With HSE06, we obtain for CdK₂O₂ (Pbcn) a formation energy per atom of -1.11 eV atom⁻¹.

With r²SCAN, we obtain for LiNi₃Sc₄ (I4/mmm) a Fermi velocity (RMS average) of 3.57 10⁵ m/s, a plasma frequency along the a axis of 4.13 eV, a plasma energy along the b direction of 4.13 eV and an unscreened plasma frequency along c of 2.68 eV.

With r²SCAN+rVV10, we obtain for AlGaSb₂ (I4̄2d) a shear modulus G of 33 GPa and a Young's modulus E of 84 GPa.

With r²SCAN, we obtain for La2HfPd9 (P4/mmm) a formation energy per atom of -0.84 eV atom⁻¹.

With PBEsol, we obtain for the NiSi₂ (311) surface (Fm3̄m) (no spin) a work function Φ of 4.95 eV. As measured, NiSi2 (Fm-3m) has a work function of 5.03 eV.

Calculations on O₈Ru₃Ti (Immm) with r²SCAN yield a volume of 10.6 Å^3/atom.

Calculations on BaO₃Zn₂ (Cmc2₁) with r²SCAN yield a r2SCAN electronic dielectric constant of 3.98.

Calculations on GeSb2Te4 (R3m) with vdW-DF-cx yield a magnetization M of 0.00 Bohr magnetons per atom.

Calculations on CaLaFeMoO6 (Pc) with r²SCANh yield a largest atomic magnetic moment of 3.88 Bohr magnetons and a μ0M of 0.29 T.

Calculations on RbTe (P6₃/mmc) with r²SCAN+rVV10 yield a mass density of 3.91 g/cm³, a decomposition energy (negative if stable) of 58 meV/atom, an E_coh of 2.63 eV atom⁻¹ and a total DOS at the Fermi energy of 0.84 per eV per atom.

Calculations on NaTl2MoF6 (Fm-3m) with r²SCAN+U yield a shear modulus G of 23 GPa and a Young's modulus E of 59 GPa.

Calculations on the (111) surface of Bi2AlSe2BrCl4 (P-1) with r²SCAN+rVV10 yield an E_surf of 0.30 J/m2.